DFT results

With LDA, we obtain for orthorhombic ordered SiS₁.₅Se₀.₅ [Fmm2] (at 12 GPa) a density of states within about 0.2 eV of the Fermi energy of 0.373 states/eV per atom. Calculations on orthorhombic Ta₂MoO₈ [Cmm2] (at 5 GPa) with r2SCAN yield a lattice parameter a of 3.763 Å, a cell parameter along the b axis of 20.51 Å, a cell length c of 3.863 Å, a calculated density of 6.528 g/cm3, a mean nearest-neighbour distance of 1.873 Å and a shortest Mo–neighbor distance in the first coordination shell of 1.715 Å. With MACE-MPA-0 (machine-learned potential), we obtain for orthorhombic Ca₃Mn₂CoRu₃As₆ [F222] an isotropic shear modulus μ (Hill approximation) of 25.93 GPa, a VRH-averaged elastic modulus E of 68.68 GPa, a Poisson's ratio ν_H in the Hill approximation of 0.324, a polycrystalline longitudinal elastic wave velocity v_l of 3.941 km/s, a transverse acoustic velocity v_T in polycrystalline form of 2.011 km/s and a θ_D^el of 256.0 K. Calculations on thortveitite-type Sc₂Ge₂O₇ [C2/m] with PBEsol yield a conduction-band effective mass of 0.59 m0.